Simulation summary

Crystal & Space group & Case & Method & Longest F–neighbour distance in the first coordination sphere [Å] & out-of-plane strain normal to (001) [%] \\
\hline
F6 K3 Zn1 & P$\bar{1}$ & +1.5% biaxial strain in the (001) plane & r2SCAN & 1.953 & -2.224 \\